| compound | symmetry | method | formation energy [eV per atom] |
|---|---|---|---|
| LaInI4 | C2/m | r²SCAN+rVV10 | -1.27 |
| LiAgO | I4/mmm | r²SCAN+rVV10 | -1.12 |